{"compound": "monoclinic Ca2P6O17", "space_group": "P21", "method": "DD-r2SCANH", "DD-r²SCANH E_g(min. direct) − E_g(fundamental) [eV]": 0.03}
{"compound": "monoclinic ZrLu2O5", "space_group": "C2/c", "method": "DD-r2SCANH with spin-orbit coupling", "DD-r²SCANH E_g(min. direct) − E_g(fundamental) [eV]": 0.08}
{"compound": "MgZnS2", "space_group": "I-42d", "method": "DD-r2SCANH with spin-orbit coupling", "DD-r²SCANH E_g(min. direct) − E_g(fundamental) [eV]": 0.00}
{"compound": "Ra3Bi2O8", "space_group": "R-3m", "method": "DD-r2SCANH with spin-orbit coupling", "DD-r²SCANH E_g(min. direct) − E_g(fundamental) [eV]": 0.00}
{"compound": "shortite Na2Ca2C3O9", "method": "DD-r2SCANH", "DD-r²SCANH E_g(min. direct) − E_g(fundamental) [eV]": 0.00}
{"compound": "orthorhombic Y4O4S3", "space_group": "Amm2", "method": "DD-r2SCANH with spin-orbit coupling", "DD-r²SCANH E_g(min. direct) − E_g(fundamental) [eV]": 0.00}
{"compound": "tetragonal BeSr2Si2O7", "space_group": "P-421m", "method": "DD-r2SCANH with spin-orbit coupling", "DD-r²SCANH E_g(min. direct) − E_g(fundamental) [eV]": 0.20}
{"compound": "rhombohedral V2Sr3O8", "space_group": "R-3m", "method": "DD-r2SCANH with spin-orbit coupling", "DD-r²SCANH E_g(min. direct) − E_g(fundamental) [eV]": 0.20}